{"formula": "YCm5N6", "sg": "C2/m", "xc": "r²SCAN", "first-neighbor distance r(Y–N) [angstrom]": 2.48, "nearest-neighbour distance d(Cm–N) [angstrom]": 2.50}